titanium orthosilicate in Pmn2₁, no. 31, on the lattice of SnSiO4 | r2SCAN meta-GGA | mean NN distance 1.842 Å | mean bond length between the Ti site and its 6 nearest neighbours 2.003 Å
chalcopyrite BeSnAs₂, +1% uniaxial strain along [110], other dimensions held | DFT (PBEsol) | computed lowest direct bandgap 0.719 eV
NaHgSb in P63/mmc | DFT (PBE) (remark: doubtful: the smearing may have much effect on the result) | Hill-averaged shear modulus G_H 9.33 GPa | isotropic Young's modulus in the Voigt–Reuss–Hill (VRH) scheme 24.72 GPa | c11 74.45 GPa | c12 43.75 GPa | Poisson's ratio (Hill) 0.324 | polycrystalline longitudinal sound velocity 2.397 km/s
zinc silicon nitride in P3m1, no. 156, +1.5% shear strain between [11-20] and [1-100] | DFT (PBE) | E_strained − E_unstrained 0.704 meV/atom | shear stress 1.401 GPa
FeCoMnNi in Pmmm, no. 47 | DFT (PBE) | magnetization M 1.02 μ_B/atom; vs measured: FeCoMnNi (fcc, Fm-3m): saturation moment per atom 0.19 μB (as-cast, not at 0 K)
Mg₂STe in P3m1, no. 156 | DFT (PBEsol) | V/N 27.5 Å3/atom
Cd₂SeTe in R3m, no. 160 | SevenNet-0 (machine-learned potential) | c44 9.27 GPa
GeSi3 in Pmm2, at 4 GPa | DFT (PBEsol) | longest Si–X distance (X = first-shell neighbor) 2.366 Å | volume change -4.071 %
ε-triiron nitride | AM05 | magnetization M 1.54 μ_B/atom; vs measured: saturation moment per atom 1.51 μB (average per Fe atom)
MoAl2 in Fm-3m | DFT (PBEsol) | lowest q = 0 optical phonon frequency ν_opt (minus sign if imaginary) 268.6 cm-1
calcium trisulfide in Pmm2, no. 25, at 1 GPa | optB86b-vdW (remark: doubtful: the k-mesh, or the interpolation on it, may be too coarse) | V/N 20.9 Å3/atom
Al₂PAs in R3m, no. 160 | HSE06@PBE | computed energy gap 2.04 eV